Calculated properties

crystal & case & method & remark & molecular E$_{ads}$, negative for exothermic adsorption [eV] \\
\hline
bare noncrystalline Al$_{2}$O$_{3}$ & MoCl5 adsorbed on a full inhibitor layer of (dimethylamino)trimethylsilane (bound by SiMe3(NMe2) → SiC4H12N* + CH3*; 0.9 per nm²), slab cell with a surface area of 1.11 nm² & r2SCAN+rVV10 & not checked against measurements; includes a rearrangement of the surface; one patch of a glass that a learned potential made & -1.39 \\
Cl-capped silicon (100)-(2×1) surface, one Cl on each atom of the dimers & methylsilane adsorbed, slab cell with a surface area of 1.18 nm² & ωB97M-V//r2SCAN+rVV10 & not checked against measurements & -0.22 \\
clean Mo(110) & Mo(CO)6 adsorbed on a full inhibitor layer of trimethoxy(phenyl)silane (bound by SiPh(OMe)3 → SiC9H13O3* + ½ H2; 1.3 per nm²), slab cell with a surface area of 1.54 nm² & rev-vdW-DF2//r2SCAN+rVV10 & not checked against measurements & -0.61 \\
methylated a-SiO$_{2}$ representing SiOCH, with surface densities of 2.8 nm⁻² for Si-CH$_{3}$ and 1.4 nm⁻² for OH & bis(ethylcyclopentadienyl)ruthenium adsorbed on a full inhibitor layer of butylphosphonic acid (bound by BuPO3H2 + OH* → PC4H10O3* + H2O; 0.7 per nm²), slab cell with a surface area of 1.45 nm² & optB88-vdW//r2SCAN+rVV10 & not checked against measurements; one patch of a glass that a learned potential made; the slab may have a lower form & -1.16 \\
amorphous HfO2 with 6.7 OH per nm² & tetrakis(tert-butoxo)hafnium adsorbed on a full inhibitor layer of butanethiol (bound by BuSH + OH* → C4H9S* + H2O; 3.3 per nm²), 1.19 nm² cell & r2SCAN+rVV10 & not checked against measurements; crowded by its periodic images; one patch of a glass that a learned potential made & -1.06 \\
clean W(110) & MoCl5 adsorbed on a full inhibitor layer of tris(dimethylamino)(methyl)silane (bound by SiMe(NMe2)3 → SiC5H15N2* + C2H6N*; 1.3 per nm²), less one molecule per cell,, slab cell with a surface area of 1.48 nm² & rev-vdW-DF2//r2SCAN+rVV10 & not checked against measurements & -6.39 \\
bare Ru(0001) & RuO4 adsorbed on a full inhibitor layer of hexanethiol (bound by HexSH → C6H13S* + ½ H2; 5.7 per nm²), 1.57 nm² cell & r2SCAN+rVV10 & not checked against measurements; the adsorbed precursor is ionized, so this holds only at about one per cell & -1.12 \\
clean Cu(111) & MoO2Cl2 adsorbed on a full inhibitor layer of butanethiol (bound by BuSH → C4H9S* + ½ H2; 6.1 per nm²), slab cell with a surface area of 1.48 nm² & r2SCAN+rVV10 & not checked against measurements & -0.55 \\
clean Co(0001) & tricarbonyl(trimethylenemethane)ruthenium adsorbed on a full inhibitor layer of acetylacetone (enol) (bound by Hacac → C5H7O2* + ½ H2; 2.7 per nm²), less one molecule per cell,, slab cell with a surface area of 1.47 nm² & optB88-vdW//r2SCAN+rVV10 & not checked against measurements; the inhibitors move aside, over an unknown barrier & -2.30 \\
amorphous Si$_{3}$N$_{4}$ with surface densities of 4.3 NH$_{2}$ and 4.3 NH per nm² & HfCl4 adsorbed on a full inhibitor layer of CF3COOH (bound by CF3COOH + NH2* → C2O2F3* + NH3; 3.4 per nm²), slab cell with a surface area of 1.16 nm² & rev-vdW-DF2//r2SCAN+rVV10 & not checked against measurements; one patch of a glass that a learned potential made; the slab has a lower form & -0.67 \\
bare TiN(100) & MoO2Cl2 adsorbed on a full inhibitor layer of butylphosphonic acid (bound by BuPO3H2 → PC4H10O3* + ½ H2; 5.6 per nm²), less one molecule per cell,, 1.78 nm² cell & r2SCAN+rVV10 & not checked against measurements; the adsorbed precursor is ionized, so this holds only at about one per cell & -0.80 \\